First-principles data

When Li3AgGe2O6 (P21) is calculated with r2SCAN+D3(BJ) (remark: doubtful: the cell and its end members may not have kept one structure), the energy relative to the composition-weighted average of Ag₂GeO₃ and Li₂GeO₃ in their P212121 forms is 11.70 meV/atom.